Simulation summary

pristine W(110), surface W atom (bonded to 10 W, and to Cl and Al of the adsorbate; 0.1 Å above the adsorbate-free surface's top heavy atom; one of 2 alike) beside intact adsorbed AlCl3, coverage 0.88 per nm²; RPBE ΔSCF on r2SCAN+rVV10 geometries (remark: its lab check passed, but had no case like this; at best metastable, as a reacted form is lower); core-level W 4f7/2 binding energy (from the Fermi level, calibrated to one measured line) 31.34 eV; core-level W 4f7/2 binding-energy shift (relative to the substrate's own line) -0.05 eV
cubic cadmium(II) telluride, Va_Cd, net spin 1 μB at charge -1 and 0 μB at charge -2; DD-r2SCAN (remark: one charge is never the lowest (negative U); such values missed their lab check); effective phonon energy (charge -1, along the -1/-2 configuration coordinate) 6 meV; relaxation energy (charge -2, from the geometry of charge -1) 0.31 eV; Huang Rhys factor (charge -2, from the geometry of charge -1) 38; effective phonon energy (charge -2, along the -1/-2 configuration coordinate) 7 meV; emission width at 0 K (electron capture at charge -1) 0.14 eV
gaseous HfF2Cl2, name: dichlorodifluorohafnium; binary-encounter-Bethe (BEB) theory on G0W0 levels//ωB97X-D3(BJ) (remark: not checked against measurements); total electron-impact ionization cross section at 15 eV 0.918 Å²; total electron-impact ionization cross section at 20 eV 3.66 Å²; total electron-impact ionization cross section at 30 eV 7.64 Å²; total electron-impact ionization cross section at 50 eV 11.1 Å²; total electron-impact ionization cross section at 70 eV 12.1 Å²; total electron-impact ionization cross section at 100 eV 12.1 Å²
amorphous InGaZnO4 with 6.9 OH/nm², band of the O-H stretch of hydrogen-bonded OH bonded to Ga and In (one mode per cell) at the reacting site after the step O-SiH3* + H2O → O-SiH2(OH)* + H2 (earlier: SiH3(NiPr2) binds at O-H and loses NiPr2 as HNiPr2), 1.2 nm² cell; DFT (PBEsol) (remark: not checked against measurements; one small patch, and a learned potential made the glass; the product may have lower forms); infrared intensity (per cell, field normal to the surface) 15 km/mol